Simulation summary

1. InGaZnO4 in the amorphous phase, O atom (bonded to 1 In and 3 Zn; 2.91 Å from the defect) at interstitial H (charge -1; as H on metal; nearest metals Zn at 1.6 Å, Ga at 1.9 Å, Zn at 2.7 Å, Zn at 3.0 Å and Zn at 3.6 Å): r²SCAN (remark: not checked against measurements; a learned potential made the glass; usually not the lowest form at this charge; without the cell's charged background, about 0.2 eV higher per unit of positive charge; with the core hole its sign may differ) initial-state chemical shift of the O 1s binding energy from its mean in the defect-free film -0.15 eV, O 1s binding energy shift in the initial-state approximation, relative to the same atom without the defect -0.04 eV
2. polar o-phase (Pca21) Hf0.5Zr0.5O2 (011) film with 8 layers of metal ions and vacuum on both sides, polar axis c, Hf and Zr in alternate planes, with 3 HF taken up on each face per 37 Å² cell: r²SCAN on r²SCAN+rVV10 geometries (remark: not checked against measurements; includes the effect of the field from its faces' net charge; rough, as the bare film leaves this phase) integral adsorption energy per HF, starting from the uncovered film (negative for exothermic uptake) -1.710 eV
3. amorphous In-Ga-Zn-O (In:Ga:Zn = 4:2:3), Ga atom (neighbours O at 1.85, 1.85 and 1.89 Å; H at 1.60 Å; nearest metal Zn at 2.89 Å; 1.6 Å from the defect) at interstitial H (charge -1; as H on metal; nearest metals Ga at 1.6 Å, Zn at 2.0 Å, In at 2.7 Å, Zn at 3.0 Å and Zn at 3.3 Å): HSE06 on r²SCAN geometries (remark: such values missed their lab check; a learned potential made the glass; usually not the lowest form at this charge; the sign means little, as η is near 1) gallium-71 quadrupolar coupling C_Q 27.1 MHz, quadrupole asymmetry parameter η 0.92
4. elementary step cyclo[C(CH3)CH2CH2CH2CH]* → cyclo[C(CH3)CH2CH2CHCH]* + H* on the Ir(211) surface: RPBE//rev-vdW-DF2 (remark: not checked against measurements) energy of reaction with all species adsorbed separately -0.62 eV
5. bare monoclinic HfO2(-111), ordered monolayer of the phosphonic acid C12H27O3P (R-PO(OH)2 → RPO3H* + H*, R = dodecyl, H* on a surface anion): r²SCAN+rVV10 on rev-vdW-DF2 geometries (remark: not checked against measurements; a small difference, which magnifies errors; at one density or more, a proton has passed between the heads, so the equation gives their average form; at one density or more, protons moved, so the layer isn't quite the equation's product) reaction energy ΔEr per molecule inserted into the monolayer (from 2.29 to 4.58 molecules/nm², negative if downhill) -2.8 eV
6. BHI2* on Cu(111): r²SCAN+rVV10//rev-vdW-DF2 (remark: the same calculation in rev-vdW-DF2 missed its lab check on binding energies; some starts fell apart, so it may be short-lived) adsorption free energy in the harmonic approximation at 200 °C and 10 Pa 0.38 eV, adsorption free energy in the harmonic approximation at 300 °C and 10 Pa 0.63 eV, adsorption free energy in the harmonic approximation at 400 °C and 10 Pa 0.88 eV
7. an isolated pair of neutral Cd and Sb atoms, lowest electronic state found, relative to the separate atoms: scalar-relativistic ωB97M-V (remark: not checked against measurements) pair potential V(r) at r = 2.4 Å 0.570 eV, pair potential V(r) at r = 2.6 Å 0.050 eV, pair potential V(r) at r = 2.8 Å -0.150 eV
8. gaseous MoF5(NEtMe): PBE0-D3(BJ) closest Mo-F separation between the central atom and its ligands 1.844 angstrom, longest molybdenum-fluorine distance from centre to ligand 1.862 angstrom, central-atom-to-ligand Mo-N distance 1.909 angstrom, intrinsic atomic orbital partial charge on the central molybdenum 2.17 e, q_Bader(Mo), central atom 3.10 e
9. the gas-phase dissociative ionization e⁻ + TiF4(NHMe2) → TiF3(NHMe2)⁺ + F + 2 e⁻: B2GP-PLYP-D3(BJ)//ωB97X-D3(BJ) (remark: not checked against measurements) thermodynamic threshold energy at 0 K 12.18 eV
10. gaseous CF2ICF2I, name: tetrafluoro-1,2-diiodoethane: PBE0-D3(BJ)//ωB97X-D3(BJ) (remark: not checked against measurements) adiabatic IP (cation undergoes rearrangement) 9.27 eV, vertical electron affinity (VEA) 0.82 eV, EA (adiabatic, anion made up of loosely associated fragments) 2.06 eV, vertical detachment energy of the anion (weakly bound fragments) 3.33 eV
11. alpha-quartz SiO2 (space group P3221), B on Si's site, charge -1, atom: O with 1 B at 1.47 Å and 1 Si at 1.58 Å, 1.5 Å from the defect: r²SCAN ΔSCF (remark: such values missed their lab check) ΔBE(O 1s) vs. defect-free bulk -2.15 eV, O 1s initial-state CLS vs. defect-free bulk -2.03 eV, final-state contribution to the O 1s core-level shift relative to the perfect crystal -0.12 eV
12. antipolar orthorhombic (Pbca) HfO2 with Zr on 25% of the cation sites, with the dopants filling adjacent cation planes in turn, normal to the polar phase's a axis, stress-free, Hf24Zr8O64 cell: r²SCAN (remark: not checked against measurements) energy referenced to the polar Pca21 structure -14.6 meV per formula unit
13. TiN(111), with a full layer of NH in the places of the next N: rev-vdW-DF2 (remark: an idealized termination) workfunction 2.9 eV
14. a single N adatom on Mo(110): transition-state theory on PBEsol with r²SCAN+rVV10's prefactor (remark: the same calculation in r2SCAN+rVV10 missed its lab check on barriers) hop frequency per pathway in the easiest direction at 25 °C 0.23 s⁻¹, hop frequency per pathway in the easiest direction at 100 °C 120 s⁻¹, hop frequency per pathway in the easiest direction at 250 °C 140000 s⁻¹, hop frequency per pathway in the easiest direction at 400 °C 7.1e+06 s⁻¹
15. I/NiAl(110) with 13.0 I atoms nm⁻² adsorbed on the originally clean surface, removal of one surface atom as Ni(g), 0.92 nm² cell: RPBE//r²SCAN+rVV10 (remark: not checked against measurements; a rebuilt layer, which a real surface needn't reach; an upper bound) energy cost of removal at the easiest site found, with any ligands abstracted from the surface 2.52 eV
16. α-quartz GeO2 (space group P3121), Hf_Ge, in its lowest form at each charge: r²SCAN (remark: not checked against measurements) Ω_rel at q = 0 16.8 Å^3, rate of change of formation energy with (001) in-plane biaxial tensile strain at charge 0 -61 meV/%, strain derivative of the defect formation energy for uniaxial stress along [100] (tensile strain positive), charge state 0, minimum over defect orientations -36 meV/%, rate of change of the formation energy with uniaxial-stress tensile strain along [100], q = 0, highest value over orientations 9 meV/%
17. Mo-site Ir in amorphous Mo2C, mean over sites: RPBE on r²SCAN geometries (remark: not checked against measurements; a learned potential made the glass; sites were chosen for an easy hop of the host's atom) energy barrier for hopping into an adjacent Mo vacancy 0.78 eV
18. second transition state in the aqueous cleavage of the Si-O bond of SiF3-OB(OH)2 (a cluster model of borosilicate glass) by HF, 3 further explicit waters, etchant at 1 mol/L, associative path; at this point: Si-O forms and H transfer: B3LYP-D4/C-PCM Si–O distance to the leaving group 1.697 angstrom, magnitude of the imaginary vibrational frequency 53 1/cm, interatomic distance r(Si-O) for the developing bond 2.351 angstrom, attack angle relative to the bond to the leaving group 81 degrees
19. Ga2H2Sr (space group P-3m1), r2SCAN structure: HSE (remark: its Fermi surface is small, so slight doping could change this greatly) average Fermi velocity 5.11 ×10⁵ m/s
20. Nb (space group Im-3m), C_i, most stable site, C next to 6 Nb: r²SCAN lowest of the three local vibrational mode energies of C (host atoms fixed) 63 meV, intermediate ħω of the three localized C modes in a rigid host lattice 63 meV, vibrational quantum hν of C in a rigid host (stiffest of three modes) 91 meV
21. cyclo[CH(SiI2)CHCHCHCH]* decomposition to (Cp)* and SiI2* over Si-terminated TiSi(210) (indexed with b < c < a): rev-vdW-DF2 (remark: close to its periodic image, so may depend on the cell's size; the saddle is mainly another motion than the bond's breaking; further bonds break past the saddle) dTS(Si-C), breaking bond 2.03 angstrom, absolute value of the transition-state imaginary frequency, frozen slab 23 1/cm, q_ads(TS), net Bader charge -1.07 e, ZPE difference between transition state and initial state 0.01 eV
22. amorphous In-Ga-Zn-O (In:Ga:Zn = 2:1:1), O atom (neighbours Ga at 1.92 Å (which has 4 O), In at 2.11 Å (5 O), In at 2.25 Å (6 O), In at 2.45 Å (5 O)), defect-free, quenched sample 3, 1 eV broadening, energy scale calibrated to ZnO's measured peak: r²SCAN with a full core hole (remark: not checked against measurements; a learned potential made the glass) maximum cross-section σ_max of the 1st of 4 O K-edge absorption peaks 1.23 Mb, O K-edge XANES peak height (absolute cross section, 2nd of 4 peaks) 0.80 Mb, absolute height of the 3rd of 4 oxygen K-edge absorption peaks 0.64 Mb, O K-edge XAS peak cross-section (peak 4 of 4) 0.48 Mb
23. α-Ga2O3, Sn_Ga, charge +1, no free-carrier scattering, 1e20 defects/cm³, averaged over directions: HSE06 (partly with r²SCAN force constants) + T-matrix and Boltzmann transport (remark: the same calculation in r2SCAN missed its lab check on dopants that give free carriers; the defect's scattering is probably a little low) lattice contribution to thermal conductivity at 300 K including boundary scattering with Lb = 20 nm 5.53 W/mK, lattice contribution to thermal conductivity at 300 K including boundary scattering with Lb = 100 nm 8.36 W/mK, lattice contribution to thermal conductivity at 300 K including boundary scattering with Lb = 1000 nm 12.1 W/mK
24. gaseous InF3(CO)⁺, doublet, rearranged, cation of: carbonyltrifluoroindium: ωB97X-D3(BJ) Hirshfeld atomic charge of In 1.19 e, least positive Hirshfeld charge at a single F center -0.23 e, most positive fluorine Hirshfeld atomic charge -0.04 e, Hirshfeld spin population on the In atom 0.01, lowest Hirshfeld spin population (Nα − Nβ) on one F atom 0.00, highest F Hirshfeld spin population 0.22